Simulation summary

At the HSE06 level, the Cd_Ga–Ge_Ga center in wurtzite GaN (charge +1, spin 1/2, about C1 symmetry, nucleus: Ga with 4 N at 1.92 to 1.97 Å, 1.94 Å from the atom with the most spin) shows a ⁶⁹Ga quadrupole coupling constant of -14.1 MHz, an asymmetry of the EFG tensor of 0.54, an atomic spin population (Voronoi partitioning) of -0.005 electrons, a s-orbital spin population in the atom's PAW sphere of -0.005 electrons, a local p-channel spin population (PAW-sphere projection) of -0.008 electrons and a d-projected spin magnetization within the atom's PAW sphere of 0.008 electrons.
According to PBEsol on HSE06 geometries, the Li_Ga–Zr_Ga center in beta-Ga2O3 (C2/m) (charge 0, spin 1/2, on the Ga site with 4 O at a mean 1.84 Å and the Ga site with 6 O at a mean 2.00 Å, about C1 symmetry, nucleus: Ga with 4 O at 1.83 to 1.86 Å, 3.28 Å from the atom with the most spin) (remark: the sign means little, as η is near 1) has a ⁶⁹Ga quadrupole coupling constant of 15.9 MHz.